First-principles data

* O interstitial in 3:1:2 (In:Ga:Zn) amorphous In-Ga-Zn oxide, site hosting a peroxo group at defect charge 0, one O having Zn and In neighbors at 1.93 and 2.44 Å respectively, its partner three In at 2.27, 2.31 and 2.32 Å: r²SCAN (remark: a learned potential made the glass; not checked against measurements, and a related check on crystals missed; one site in one model; includes a lasting rearrangement of the glass) transition level above valence band (0/-2) 0.31 eV
* hexagonal La2O3 in P-3m1, carbon dopant on a lanthanum site, spin state with total moment 1 μB for defect charge -2 and 2 μB for defect charge -3, metastable form of the defect at charge -2: HSE06 (remark: one charge is never the lowest (negative U); the same atoms are lower as another defect) transition level above valence band (-2/-3) 3.49 eV, transition level below conduction band (-2/-3) 1.75 eV
* tetragonal MgSe2Zn in P-4m2, aluminum dopant on a magnesium site, atomically ordered alloy: r2SCAN+rVV10 with HSE06 band edges + a hydrogenic model with r2SCAN's band mass (remark: the host's gap may be too narrow; this method missed its lab check) transition level above valence band (+1/0) 2.90 eV, transition level below conduction band (+1/0) 0.04 eV
* cubic diamond (C), substitutional oxygen atom complexed with a substitutional tin atom, charge-state-specific ground-state geometry: HSE06 transition level above valence band (0/-1) 3.57 eV, pressure coefficient of the transition level's height above the valence band (0/-1) 9 meV/GPa, pressure coefficient of the transition level's depth below the conduction band (0/-1) -4 meV/GPa
* 1T-HfS2, titanium dopant on a hafnium site: HSE06 (remark: less sure for a partly filled d or f shell; this method missed its lab check) transition level above valence band (0/-1) 1.39 eV, transition level below conduction band (0/-1) 0.48 eV
* zircon-type O4SiZr, aluminum interstitial defect: DD-RSH-CAM (remark: a lower state may be missing; this method missed its lab check) transition level above valence band (+3/+1) 5.91 eV, transition level below conduction band (+3/+1) 2.09 eV, transition level above valence band (+1/0) 6.42 eV, transition level below conduction band (+1/0) 1.58 eV
* Si, substitutional zinc atom complexed with a chromium interstitial defect, charge-state-specific ground-state geometry: r²SCAN transition level above valence band (+1/0) 0.30 eV, pressure coefficient of the transition level's height above the valence band (+1/0) 0 meV/GPa, pressure coefficient of the transition level's depth below the conduction band (+1/0) -18 meV/GPa
* monoclinic O3W in P21/c, platinum dopant on a tungsten site: DD-RSH-CAM (remark: spin-orbit coupling matters here, and is left out; less sure for a partly filled d or f shell; a charge may not be stable) transition level above valence band (0/-1) 1.87 eV, transition level below conduction band (0/-1) 1.99 eV
* single interstitial Rh atom in a-Ta3N5, mean of per-cell minimum-energy sites: r2SCAN+rVV10 on r2SCAN geometries (remark: not checked against measurements; a learned potential made the glass) transition level above valence band (+3/+1) 0.94 eV
* HfZrO4 in P-1, interstitial K, an ordered alloy: HSE06 (remark: a lower state may be missing; the carriers may be the host's own; the host's gap may be too narrow; this method missed its lab check) transition level above valence band (+1/0) 4.83 eV, transition level below conduction band (+1/0) 0.62 eV
* MgO, hydrogen interstitial defect, μ_tot(q = +1) = 0 μB, μ_tot(q = 0) = 1 μB: DD-r2SCAN (remark: one charge is never the lowest (negative U)) transition level above valence band (+1/0) 6.65 eV, transition level below conduction band (+1/0) 1.98 eV
* rhombohedral AlLaO3 in R-3c, hafnium dopant on an aluminum site complexed with a nitrogen dopant on an oxygen site, charge-state-specific ground-state geometry: r²SCAN (remark: not checked against measurements) transition level above valence band (+2/0) 0.57 eV